Calculated properties

With HSE06 + spin-orbit coupling, we obtain for free holes in CaAl4O7 [C2/c] (remark: The holes are so heavy that they may hop rather than move in bands, which the calculation assumes) a Seebeck coefficient at 600 K (doping 1e+18 per cm³) of 805 μV/K, a Seebeck coefficient at 600 K (doping 1e+19 per cm³) of 607 μV/K, a Seebeck coefficient at 600 K (doping 1e+20 per cm³) of 408 μV/K and a Seebeck coefficient at 600 K (doping 1e+21 per cm³) of 210 μV/K. With r²SCAN + spin-orbit coupling, we obtain for holes in BaAl2O4 [P6322] a Seebeck coefficient at 600 K (doping 1e+18 per cm³) of 818 μV/K, a Seebeck coefficient at 600 K (doping 1e+19 per cm³) of 619 μV/K, a Seebeck coefficient at 600 K (doping 1e+20 per cm³) of 420 μV/K and a Seebeck coefficient at 600 K (doping 1e+21 per cm³) of 219 μV/K.